r2SCAN run on Mn3Ir, (0001) film, about 8 Å thick, with Mg for the outermost Mn finished: density of states within about 0.2 eV of the Fermi energy = 0.793 states/eV per atom
LDA run on Sn2ZnNiMg2(11-20) slab (R3m, No. 160), 6.5 Å film finished: density of states within about 0.2 eV of the Fermi energy = 0.475 states/eV per atom
PBE run on MnCaSi(100) slab (P4/nmm, No. 129), 5.8 Å film finished: density of states within about 0.2 eV of the Fermi energy = 0.634 states/eV per atom, near-EF spin polarization = -1.55 %, largest local spin magnetic moment μ_spin = 2.791 μ_B
LDA run on Ni2CaSi2(100) slab (I4/mmm, No. 139), 4.0 Å film finished: density of states within about 0.2 eV of the Fermi energy = 0.765 states/eV per atom
MS2 run on ZnSiPAs (R3m), (11-20) surface, 9.7 Å film finished: density of states within about 0.2 eV of the Fermi energy = 0.215 states/eV per atom
PBE run on Pt3Co2Fe(010) slab (C2/m, No. 12), 7.6 Å film finished: density of states within about 0.2 eV of the Fermi energy = 1.160 states/eV per atom, near-EF spin polarization = -58.53 %, largest local spin magnetic moment μ_spin = 3.141 μ_B
PBEsol run on Ni4ZrAs2(001) slab (P4_2/mnm, No. 136), 9.3 Å film finished: density of states within about 0.2 eV of the Fermi energy = 0.818 states/eV per atom
LDA run on KFe2As2 (I4/mmm) finished: density of states within about 0.2 eV of the Fermi energy = 0.885 states/eV per atom, near-EF spin polarization = -66.71 %, largest local spin magnetic moment μ_spin = 0.975 μ_B
PBE+rVV10L run on Sn2SiGe3 (Imm2, No. 44) (remark: doubtful) finished: density of states within about 0.2 eV of the Fermi energy = 0.055 states/eV per atom
PBE run on LaNiZnSi (Cmmm), (100) surface, 6.2 Å film finished: density of states within about 0.2 eV of the Fermi energy = 0.686 states/eV per atom
PBEsol run on VScSi2(010) slab (Pmc2_1, No. 26), 15.1 Å film finished: density of states within about 0.2 eV of the Fermi energy = 0.668 states/eV per atom
PBE run on NiPtV (Imm2, No. 44) finished: density of states within about 0.2 eV of the Fermi energy = 0.838 states/eV per atom, Fermi velocity averaged over the Fermi surface = 3.463 10⁵ m/s
PBEsol run on Al2NiPt(100) slab (Pmn2_1, No. 31), 8.3 Å film finished: density of states within about 0.2 eV of the Fermi energy = 0.451 states/eV per atom
PBE run on GeSiC (P3m1), (11-20) surface, 6.7 Å film finished: density of states within about 0.2 eV of the Fermi energy = 0.264 states/eV per atom
PBEsol run on CoPd (R-3m) finished: density of states within about 0.2 eV of the Fermi energy = 1.081 states/eV per atom, Fermi velocity averaged over the Fermi surface = 3.579 10⁵ m/s, near-EF spin polarization = -73.87 %, largest local spin magnetic moment μ_spin = 1.970 μ_B [lab value: CoPd (phase not stated): ordered moment 2 μB (for Co, neutron diffraction)]
r²SCAN+rVV10 run on NiPdSi2 (Pmn2_1, No. 31) finished: density of states within about 0.2 eV of the Fermi energy = 0.282 states/eV per atom
LDA run on Pd6Ge2Si (P-62m), (10-10) surface, 11.6 Å film finished: density of states within about 0.2 eV of the Fermi energy = 0.316 states/eV per atom
PBEsol run on rutile WO2 finished: density of states within about 0.2 eV of the Fermi energy = 0.287 states/eV per atom
PBE run on PbZnCu2S4(100) slab (I-4, No. 82), 8.3 Å film finished: density of states within about 0.2 eV of the Fermi energy = 0.489 states/eV per atom
PBE run on MoFeSi2(001) slab (P2_1, No. 4), 4.7 Å film finished: density of states within about 0.2 eV of the Fermi energy = 0.887 states/eV per atom, near-EF spin polarization = -31.58 %, largest local spin magnetic moment μ_spin = 1.837 μ_B
PBE run on Ti2Ni (Fm-3m, No. 225) finished: density of states within about 0.2 eV of the Fermi energy = 1.739 states/eV per atom
r2SCAN run on Ti2HfN3(110) slab (I4/mmm, No. 139), 6.5 Å film finished: density of states within about 0.2 eV of the Fermi energy = 0.354 states/eV per atom
PBEsol run on D019 Ir3W(0001) slab, 11.0 Å film finished: density of states within about 0.2 eV of the Fermi energy = 0.665 states/eV per atom
PBE run on MoZrTe8(100) slab (P422, No. 89), 6.5 Å film finished: density of states within about 0.2 eV of the Fermi energy = 0.779 states/eV per atom